DFT results

RPBE predicts that diffusion of the pair of substitutional S and a vacancy on Al sites along the Σ3 (111)[1-10] symmetric tilt grain boundary in CsCl-type IrAl (remark: not checked against measurements) has a segregation energy from the same defect in bulk IrAl (negative if bound) of 0.09 eV.